First-principles data

formula  symmetry  case  theory  remark  result  lab value
trigonal hafnium ruthenium nitride (HfRuN2)  P3m1, trigonal  -  r²SCAN+rVV10  doubtful: the cells may differ in a second way, such as a distortion that only some of them made, so their differences needn't come from the stated change  N(E) within ~0.2 eV of EF 0.218 states/eV per atom  -
monoclinic RuCoNi2 intermetallic  Cc, monoclinic  -  PBE  -  N(E) within ~0.2 eV of EF 1.453 states/eV per atom; spin polarisation in the vicinity of the Fermi level -32.08 %; maximum local spin moment 1.620 μ_B  -
cubic lanthanum titanium gallium sulfide (La2TiGaS6)  Fm-3m, cubic  -  PBE  -  N(E) within ~0.2 eV of EF 0.555 states/eV per atom  -
rhombohedral Ru2CoNiPt4 intermetallic  R-3m, rhombohedral  -  r2SCAN  -  N(E) within ~0.2 eV of EF 1.100 states/eV per atom; spin polarisation in the vicinity of the Fermi level -17.97 %; maximum local spin moment 2.037 μ_B  -
rhombohedral InBP2  R3m, rhombohedral  (10-10) plane strained biaxially by +3%, remaining dimensions unchanged  LDA  -  N(E) within ~0.2 eV of EF 0.070 states/eV per atom  -
orthorhombic CoNi2Cu intermetallic  Cmmm, orthorhombic  -  rSCAN  -  N(E) within ~0.2 eV of EF 0.799 states/eV per atom; mean Fermi speed 3.426 10⁵ m/s; spin polarisation in the vicinity of the Fermi level -62.66 %; maximum local spin moment 1.936 μ_B  -
rock-salt erbium phosphide  -  -  PBEsol  -  N(E) within ~0.2 eV of EF 7.862 states/eV per atom; mean Fermi speed 0.394 10⁵ m/s; spin polarisation in the vicinity of the Fermi level -95.97 %; maximum local spin moment 2.638 μ_B  ordered moment 5.7 μB (for Er)
orthorhombic titanium molybdenum vanadium nitride (TiMoVN3)  Imm2, orthorhombic  pressurized to 9 GPa  r2SCAN  -  N(E) within ~0.2 eV of EF 0.594 states/eV per atom  -
trigonal Hg3Bi2 intermetallic  P-3m1, trigonal  -  rSCAN  -  N(E) within ~0.2 eV of EF 0.320 states/eV per atom  -
PtPdNi2Si4  Pm  +1.5% uniaxial strain along [010]  RPBE  -  N(E) within ~0.2 eV of EF 0.281 states/eV per atom  -
hexagonal MoN (molybdenum mononitride)  P6_3/mmc, hexagonal  -  rev-vdW-DF2  -  N(E) within ~0.2 eV of EF 0.388 states/eV per atom  -
TiW  Pm-3m  -  PBEsol  -  N(E) within ~0.2 eV of EF 1.683 states/eV per atom; mean Fermi speed 4.441 10⁵ m/s  -
orthorhombic Ag3Cu3In2 intermetallic  Pmm2, orthorhombic  -  PBE+SOC  -  N(E) within ~0.2 eV of EF 0.310 states/eV per atom  -
Pd2AuAg  Fm-3m  -  r2SCAN  doubtful  N(E) within ~0.2 eV of EF 0.430 states/eV per atom; mean Fermi speed 3.389 10⁵ m/s  -
orthorhombic Pb2AsVO6  Pmm2, orthorhombic  -  LAK  -  N(E) within ~0.2 eV of EF 0.176 states/eV per atom; spin polarisation in the vicinity of the Fermi level 76.17 %; maximum local spin moment 0.580 μ_B  -
ScRuFe2O6  R3  +2.25% shear strain between [0001] and [11-20]  PBEsol  doubtful  N(E) within ~0.2 eV of EF 0.391 states/eV per atom; spin polarisation in the vicinity of the Fermi level -65.84 %  -